Computed values

We ran HSE06 on NaMnSb in P4/nmm (-1.5% uniaxial strain along [100], other dimensions held) and found that its magnetic moment per atom is 0.00 μ_B/atom.